Calculated properties

InS4Zr2 (P2/m)
functional: r2SCAN+rVV10
abs. cross section per particle volume (small sphere in water, 400–700 nm): 11 μm²/μm³
abs. cross section per particle volume (small sphere in water, 700–1350 nm): 8.4 μm²/μm³

CuAl (Cm)
functional: r2SCAN
abs. cross section per particle volume (small sphere in water, 400–700 nm): 8.0 μm²/μm³
abs. cross section per particle volume (small sphere in water, 700–1350 nm): 2.9 μm²/μm³

Pd12CuSn3 (P4/mmm)
functional: r2SCAN
abs. cross section per particle volume (small sphere in water, 400–700 nm): 15 μm²/μm³
abs. cross section per particle volume (small sphere in water, 700–1350 nm): 3.6 μm²/μm³

HoSbZr (I4/mmm)
functional: r2SCAN+rVV10
abs. cross section per particle volume (small sphere in water, 400–700 nm): 16 μm²/μm³
abs. cross section per particle volume (small sphere in water, 700–1350 nm): 7.9 μm²/μm³